crystal  symmetry  system  method  computed band gap Eg [eV]
ordered LiGaSe1.5Te0.5  C2  +1% equibiaxial strain in (010)  DD-r2SCANH+SOC  3.28
N2O (dinitrogen oxide)  Pnma  external pressure of 4 GPa  DD-RSH-CAM  10.42
ordered In0.4Al0.6P0.8Sb0.2  R3m  -  DFT-PBEsol  0.52
Cd3SnSeTe3  R3m  -  v2-sregTM  0.75
Hg2OTe  I-42d  -  DFT-PBEsol  0.00
KNa2CuO2  I4mm  -  DFT-HSE06  3.27
InRh2Si  P4/mmm  -  HSE12s  0.00
Mg3CdB8  P6/mmm  -  DFT-HSE06  0.00